DFT results

r2SCAN run on tetragonal La2RuPt3Si4 (#115) finished: average imaginary part of the interband relative permittivity (800–2500 nm) = 28
r2SCAN run on tetragonal La2Pt4AuP3 (#115) finished: average imaginary part of the interband relative permittivity (800–2500 nm) = 24
r2SCAN run on orthorhombic HoNiGe2 (#63) finished: average imaginary part of the interband relative permittivity (800–2500 nm) = 28
r2SCAN run on Rh2CoSn (I4/mmm) finished: average imaginary part of the interband relative permittivity (800–2500 nm) = 20
r2SCAN run on tetragonal GdMn4Al8 (#139) finished: average imaginary part of the interband relative permittivity (800–2500 nm) = 37
r2SCAN run on hexagonal La3RuIn3Ge2 (#189) finished: average imaginary part of the interband relative permittivity (800–2500 nm) = 18
r2SCAN run on tetragonal TiMnPd2 (#139) finished: average imaginary part of the interband relative permittivity (800–2500 nm) = 45
r2SCAN run on orthorhombic Zr2Ir5Sn (#55) finished: average imaginary part of the interband relative permittivity (800–2500 nm) = 27
r2SCAN run on tetragonal BaCu2As2 (#123) finished: average imaginary part of the interband relative permittivity (800–2500 nm) = 14
r2SCAN run on monoclinic Mg2PdSn2 (#12) finished: average imaginary part of the interband relative permittivity (800–2500 nm) = 30
r2SCAN run on MgFeRh2C (P4/mmm) finished: average imaginary part of the interband relative permittivity (800–2500 nm) = 34
r2SCAN run on tetragonal La2Ni4Si3P (#99) finished: average imaginary part of the interband relative permittivity (800–2500 nm) = 21
r2SCAN run on tetragonal Sc2Rh5GeB2 (#127) finished: average imaginary part of the interband relative permittivity (800–2500 nm) = 33
r2SCAN run on tetragonal CoRh4Zn2Sn (#123) finished: average imaginary part of the interband relative permittivity (800–2500 nm) = 31
r2SCAN run on tetragonal Sc4Ni3Zn (#123) finished: average imaginary part of the interband relative permittivity (800–2500 nm) = 16
r2SCAN run on orthorhombic HfTi2NiIr2Al3 (#38) finished: average imaginary part of the interband relative permittivity (800–2500 nm) = 34
r2SCAN run on NbCrSi4 (C2/m) finished: average imaginary part of the interband relative permittivity (800–2500 nm) = 15
r2SCAN run on orthorhombic Nb2Rh3Pd3 (#47) finished: average imaginary part of the interband relative permittivity (800–2500 nm) = 37
r2SCAN run on orthorhombic Zr5Al2Te2 (#64) finished: average imaginary part of the interband relative permittivity (800–2500 nm) = 35
r2SCAN+rVV10 run on orthorhombic La4SbS3 (#47) finished: average imaginary part of the interband relative permittivity (800–2500 nm) = 7.0
r2SCAN run on cubic HfNiCuIn (#216) finished: average imaginary part of the interband relative permittivity (800–2500 nm) = 29
r2SCAN+rVV10 run on Ba2GaBiP (P21/m) finished: average imaginary part of the interband relative permittivity (800–2500 nm) = 6.0
r2SCAN run on monoclinic La2AuSi (#11) finished: average imaginary part of the interband relative permittivity (800–2500 nm) = 24
r2SCAN+rVV10 run on trigonal BaLaAg2Sb2 (#164) finished: average imaginary part of the interband relative permittivity (800–2500 nm) = 5.3